First-principles data

Interstitial H next to interstitial O in HfZrO4 [Pc] (an ordered alloy, in its lowest form at each charge) was studied in HSE06 (remark: not checked against measurements), where its lowest principal value of the elastic dipole (positive if it expands the crystal) (charge +1, Fermi level at the valence band top) equals 4.1 eV, its middle principal value of the elastic dipole (positive if it expands the crystal) (charge +1, Fermi level at the valence band top) equals 10.5 eV and its highest principal value of the elastic dipole (positive if it expands the crystal) (charge +1, Fermi level at the valence band top) equals 19.4 eV.